Computed values

Task: estimate the LDA result for the yttrium aluminum telluride YAlTe3 in P21/m.
Answer: formation energy from the elements -0.83 eV atom⁻¹

Q: What does r2SCAN give for the Ti-Au-Zn compound TiAuZn2 in P4/mmm?
A: The formation energy from the elements is -0.25 eV atom⁻¹.

Q: What does PBEsol give for AuCoP in F-43m?
A: The formation energy from the elements is 0.06 eV atom⁻¹.

Q: What does LDA give for the Hf-Ag-Cu-In compound HfAgCuIn in F-43m?
A: The formation energy from the elements is -0.14 eV atom⁻¹.

Q: What does PBEsol give for BAl3N3P in Amm2?
A: The formation energy from the elements is -0.95 eV atom⁻¹.

Q: What does WC give for Hf2Ru6B in Fm-3m?
A: The formation energy from the elements is -0.39 eV atom⁻¹.

Q: What does r²SCAN+rVV10 give for Ba3La4O9 in R-3?
A: The formation energy from the elements is -3.31 eV atom⁻¹.

Q: What does r²SCAN+D3(BJ)-ATM+SOC give for the calcium tantalum niobium nitride Ca4TaNbN6 in C2?
A: The formation energy from the elements is -1.47 eV atom⁻¹.

Task: estimate the r²SCAN+D3(BJ) result for HfTi2Zn3 in P-3m1.
Answer: formation energy from the elements -0.23 eV atom⁻¹

Task: estimate the PET-OMat-S (machine-learned potential) result for Mg2ZnBe3As3H3 in R3.
Answer: formation energy from the elements -0.10 eV atom⁻¹

Q: What does LDA give for CaPtCN in P4/nmm (remark: doubtful: it includes the strain energy of another functional's geometry)?
A: The formation energy from the elements is -0.53 eV atom⁻¹.

Task: estimate the PET-OMat-S (machine-learned potential) result for the manganese nickel sulfide MnNi3S4 in P-43m.
Answer: formation energy from the elements -0.51 eV atom⁻¹

Q: What does r2SCAN give for InB3As4 in P-4m2?
A: The formation energy from the elements is 0.05 eV atom⁻¹.

Q: What does LDA give for the indium gallium aluminum nitride InGaAl3N5 in R3m (remark: doubtful: it includes the strain energy of another functional's geometry)?
A: The formation energy from the elements is -1.16 eV atom⁻¹.

Q: What does HSE06 give for the Nb-Cu-Au-Zn compound Nb3Cu2AuZn6 in Cmmm?
A: The formation energy from the elements is -0.14 eV atom⁻¹.

Task: estimate the PET-OMat-S (machine-learned potential) result for the Li-Ta-Os-Sn compound LiTaOsSn in F-43m.
Answer: formation energy from the elements -0.30 eV atom⁻¹

Q: What does LDA give for CsSc2F7 in Cmmm (remark: doubtful: it includes the strain energy of another functional's geometry)?
A: The formation energy from the elements is -4.00 eV atom⁻¹.

Q: What does PET-MAD-S 1.6 (machine-learned potential) give for GeSi11 in P3m1?
A: The formation energy from the elements is 0.02 eV atom⁻¹.

Task: estimate the PBEsol result for the palladium aluminum telluride PdAlTe4 in C2/m.
Answer: formation energy from the elements -0.32 eV atom⁻¹

Task: estimate the AM05 result for In6AlAs6P in R3m (remark: doubtful: it includes the strain energy of another functional's geometry).
Answer: formation energy from the elements -0.23 eV atom⁻¹

Q: What does r²SCAN+D3(BJ) give for GeBiTe3 in P-31m?
A: The formation energy from the elements is -0.19 eV atom⁻¹.

Q: What does SCAN+rVV10 give for Mg2Si2As3P in C2 (remark: doubtful: it includes the strain energy of another functional's geometry)?
A: The formation energy from the elements is -0.41 eV atom⁻¹.

Task: estimate the MS1 result for MgPtSi in F-43m.
Answer: formation energy from the elements -0.54 eV atom⁻¹

Task: estimate the r2SCAN result for the beryllium zinc sulfide BeZn4S5 in I-4m2.
Answer: formation energy from the elements -1.02 eV atom⁻¹